Computed values

Q: What does ωB97X-D3(BJ) give for the gas-phase ligand exchange Rh(Me-amd)(CO)2 + GeH4 → RhH(CO)2 + GeH3N(C(CH3)(NCH3))(CH3) (Me-amd: N,N'-dimethylacetamidinate)?
A: The distance between the newly bonded Rh and H atoms in the first product is 1.52 Å, the Mayer bond order of the new Rh-H bond in the first product is 0.92, the partial atomic charge (Hirshfeld) on Rh in product 1 is 0.08 e, the new Ge–N bond length in the second product is 1.87 Å, the Mayer bond order between the newly bonded Ge and N atoms in the second product is 1.03 and the partial atomic charge of germanium in the second product (Hirshfeld method) is 0.33 e.

Q: What does ωB97X-D3(BJ) give for the reactant adduct of the vapor-phase abstraction step RhH(PF₃)₄ + OH → Rh(PF₃)₄ + H₂O (multiplicity = 2)?
A: The length of the Rh–H bond that is cleaved in the reaction is 1.59 Å, the Rh–H Mayer BO (bond cleaved in the reaction) is 0.76, the O-H internuclear distance for the bond formed in going from reactants to products is 2.88 Å and the Mayer bond order of the new O–H bond made by the reaction is 0.00.

Q: What does ωB97X-D3(BJ) give for the ligand redistribution RhCl₃(g) + SiH(CH₃)₃(g) → RhHCl₂(g) + SiCl(CH₃)₃(g)?
A: The distance between the newly bonded Rh and H atoms in the first product is 1.51 Å, the Mayer bond order of the new Rh-H bond in the first product is 0.94, the partial atomic charge (Hirshfeld) on Rh in product 1 is 0.44 e, the new Si–Cl bond length in the second product is 2.08 Å, the Mayer bond order between the newly bonded Si and Cl atoms in the second product is 1.09 and the partial atomic charge of silicon in the second product (Hirshfeld method) is 0.39 e.